Task: estimate the rev-vdW-DF2 result for Hf2Ta2C3 [P-1].
Answer: density of electronic states g(E) within roughly 0.4 eV on either side of the Fermi level 0.280 states/eV per atom

Q: What does OFR2 give for Sr2Ag4In3Al [P-4m2]?
A: The density of electronic states g(E) within roughly 0.4 eV on either side of the Fermi level is 0.500 states/eV per atom.

Task: estimate the HSE06 result for Au substituting for Co in HfCo2Ga [P4/mmm] (1 in 16) (remark: doubtful: the average over energy may be far from the value at the Fermi level itself, and can even change the other way).
Answer: density of electronic states g(E) within roughly 0.4 eV on either side of the Fermi level 0.346 states/eV per atom

Task: estimate the PBEsol result for the point defect Va_O⁰ (site 1 of 3) in Sr₃Nb₂O₇ [I4/mmm] (24-atom cell).
Answer: density of electronic states g(E) within roughly 0.4 eV on either side of the Fermi level 0.424 states/eV per atom

Q: What does SCAN give for Zr₄GaC₂P [P-6m2]?
A: The density of electronic states g(E) within roughly 0.4 eV on either side of the Fermi level is 0.365 states/eV per atom.

Q: What does v2-sregTM give for the point defect Va_C⁰ (site 1 of 2) in V₄C₃ [Cmmm] (28-atom cell)?
A: The density of electronic states g(E) within roughly 0.4 eV on either side of the Fermi level is 0.655 states/eV per atom.

Task: estimate the TASK result for the point defect Ir_Fe in FePt₃ [P4/mmm] (1 in 8).
Answer: density of electronic states g(E) within roughly 0.4 eV on either side of the Fermi level 0.766 states/eV per atom, spin polarisation of the electronic states near the Fermi level -1.15 %, total spin moment per cell 3.957 μ_B and maximum local spin moment 3.705 μ_B

Q: What does OFR2 give for Ge₃Si₄C₃ [Cm]?
A: The density of electronic states g(E) within roughly 0.4 eV on either side of the Fermi level is 0.099 states/eV per atom.

Task: estimate the r²SCAN result for TaNbW₆ [P4/mmm].
Answer: density of electronic states g(E) within roughly 0.4 eV on either side of the Fermi level 0.387 states/eV per atom

Task: estimate the PBEsol result for the point defect Bᵢ⁰ in TiIrAl₃ [Pm-3m] (30-atom cell).
Answer: density of electronic states g(E) within roughly 0.4 eV on either side of the Fermi level 0.886 states/eV per atom, total spin moment per cell 0.003 μ_B, maximum local spin moment 0.000 μ_B and spin polarisation of the electronic states near the Fermi level 8.56 %

Task: estimate the PBEsol+SOC result for Mg₃CdTe₄ [Pm-3m].
Answer: density of electronic states g(E) within roughly 0.4 eV on either side of the Fermi level 0.264 states/eV per atom, modulus of rigidity (Hill average) 27.22 GPa, isotropic Young's modulus in the Voigt–Reuss–Hill (VRH) scheme 69.42 GPa, highest zone-center phonon frequency of the computed cell 168.7 cm⁻¹, mixing energy relative to CdTe and MgTe in the Fm-3m structure 8.233 meV atom⁻¹ and VRH Poisson's ratio 0.275

Q: What does BLYP+U give for GdRu₄Sn₆ [I-42m]?
A: The density of electronic states g(E) within roughly 0.4 eV on either side of the Fermi level is 0.548 states/eV per atom, the spin polarisation of the electronic states near the Fermi level is -2.00 % and the maximum local spin moment is 6.914 μ_B.

Task: estimate the rVV10 result for Bi substituting for Mo (next to 5 S and 1 Se) in Mo2V2S7Se [P1] (1 in 4).
Answer: density of electronic states g(E) within roughly 0.4 eV on either side of the Fermi level 0.562 states/eV per atom

Task: estimate the r²SCAN result for Ti₂CrMnO₈ [Cm].
Answer: density of electronic states g(E) within roughly 0.4 eV on either side of the Fermi level 0.135 states/eV per atom, spin polarisation of the electronic states near the Fermi level 99.99 %, modulus of rigidity (Hill average) 76.56 GPa, isotropic Young's modulus in the Voigt–Reuss–Hill (VRH) scheme 203.0 GPa, maximum local spin moment 2.549 μ_B and mixing energy relative to Cr₃MnO₈ and Ti₃MnO₈ in the Cm structure 10.51 meV atom⁻¹

Q: What does r²SCAN give for the point defect Va_Sn⁰ in Sn₄S₅ [I4/m] (36-atom cell)?
A: The density of electronic states g(E) within roughly 0.4 eV on either side of the Fermi level is 0.321 states/eV per atom.

Task: estimate the r²SCAN result for Hf₃Pd₄ [R-3].
Answer: density of electronic states g(E) within roughly 0.4 eV on either side of the Fermi level 0.574 states/eV per atom

Q: What does rMS-RPBEl give for Sc₂IrCuAl₄ [Pm]?
A: The density of electronic states g(E) within roughly 0.4 eV on either side of the Fermi level is 0.418 states/eV per atom.

Q: What does PBEsol give for the point defect Va_In⁰ in MgZr₄InC₂ [P-6m2] (32-atom cell)?
A: The density of electronic states g(E) within roughly 0.4 eV on either side of the Fermi level is 0.622 states/eV per atom.

Task: estimate the HSEsol result for a neutral Ir vacancy in WMoIrRh [Pmmm] (32-atom cell).
Answer: density of electronic states g(E) within roughly 0.4 eV on either side of the Fermi level 0.477 states/eV per atom

Task: estimate the r²SCAN+SOC result for the point defect Ag_In in Ca₂Zn₃In [Cm] (1 in 4).
Answer: density of electronic states g(E) within roughly 0.4 eV on either side of the Fermi level 0.471 states/eV per atom

Task: estimate the r²SCAN result for the point defect Zn_Sn⁰ (4-fold site) in Sr₂Rh₄ZnSn₃ [P-4m2] (30-atom cell).
Answer: density of electronic states g(E) within roughly 0.4 eV on either side of the Fermi level 0.424 states/eV per atom

Task: estimate the r²SCAN result for the point defect Hf_Ti in Heusler TiCu₂Al (1 in 8).
Answer: density of electronic states g(E) within roughly 0.4 eV on either side of the Fermi level 0.406 states/eV per atom

Task: estimate the r²SCAN result for MnPt₂Pd₆ [C2/m] (remark: not the ground state).
Answer: density of electronic states g(E) within roughly 0.4 eV on either side of the Fermi level 1.066 states/eV per atom, spin polarisation of the electronic states near the Fermi level -3.08 % and maximum local spin moment 4.221 μ_B

Task: estimate the r²SCAN result for Zr₂Si₂TeSe [P4mm].
Answer: density of electronic states g(E) within roughly 0.4 eV on either side of the Fermi level 0.178 states/eV per atom